DFT results

r2SCAN run on VCr3Ru4Pt3Be3(001) slab in Pmm2 finished: surface energy per unit area = 1.94 J/m^2
r2SCAN run on CaSnO3 in R-3 finished: formation energy from the elements = -2.49 eV per atom
PBE0 run on SiCO4 in I-4 finished: formation energy from the elements = -1.91 eV per atom
LAK run on antifluorite dirubidium selenide in Fm-3m finished: magnetic moment per atom = 0.00 Bohr magnetons per atom
PBEsol run on Ti5Fe3C in P4/mmm finished: shear modulus = 98 GPa, Young's modulus E = 254 GPa
r²SCAN+rVV10 run on Si3PCl in Pmn21 finished: energy relative to competing phases = 49 meV per atom
r²SCAN+rVV10 run on Ga3P4 in Cmc21 finished: formation energy from the elements = -0.39 eV per atom
r2SCAN run on pseudobrookite iron(III) titanate finished: spin-spiral energy gain over the lowest collinear state = 0.0 meV per magnetic atom, spin-spiral rotation angle per unit length = 0 ° per nm, departure from collinearity between the closest mutually rotated neighbouring moments in the spiral = 0.00 degrees
r2SCAN run on Sr2MgAlN3 in P-1 finished: formation energy from the elements = -0.98 eV per atom
r²SCAN+rVV10 run on RhTaMoO7 in P63mc finished: mean atomic volume = 13.5 Å³/atom
DD-RSH-CAM with spin-orbit coupling run on BiOF in P42/m finished: calculated minimum direct energy gap less the fundamental gap with the dielectric-dependent range-separated hybrid DD-RSH-CAM = 0.00 eV
r2SCAN run on ScPtAs(100) slab in F-43m finished: surface energy per unit area = 1.33 J/m^2
r²SCAN+rVV10 run on Be2AlPN4 in Pmn21 finished: density ρ = 3.28 g cm⁻³, E_coh per atom = 5.64 eV per atom
r2SCAN run on SnGeC in Cmmm finished: magnetic moment per atom = 0.00 Bohr magnetons per atom
r2SCAN run on SrCe2Se4 in I-42d finished: mean atomic volume = 27.0 Å³/atom
r2SCAN run on NaAgXeO2 in P21/c finished: density ρ = 4.16 g cm⁻³, energy relative to competing phases = 42 meV per atom, E_coh per atom = 2.55 eV per atom
HSE06 run on La3AcAl4O12 in Cmmm finished: density ρ = 7.14 g cm⁻³, energy relative to competing phases = 4 meV per atom
r2SCAN run on Nb5N2 in P-1 finished: density ρ = 8.24 g cm⁻³, energy relative to competing phases = 16 meV per atom, E_coh per atom = 6.85 eV per atom, electronic density of states at the Fermi level N(E_F) = 0.50 per eV per atom
r²SCAN+rVV10 run on La3As4 in P-1 finished: mean atomic volume = 28.8 Å³/atom
r2SCAN run on AgNiF4 in I41md finished: density ρ = 5.32 g cm⁻³, energy relative to competing phases = 24 meV per atom, E_coh per atom = 3.59 eV per atom
r²SCAN+rVV10 run on In3AsS6 in C2/m finished: formation energy from the elements = -0.60 eV per atom
r2SCAN run on Ti7Ru6Os3Sb4 in R3m finished: density ρ = 10.27 g cm⁻³, E_coh per atom = 5.93 eV per atom
r2SCAN run on CaZr2CN2(01-13) slab in P-3m1 finished: surface energy per unit area = 1.52 J/m^2
HSE06 run on KYSe2 in R-3m finished: calculated E_gap = 2.77 eV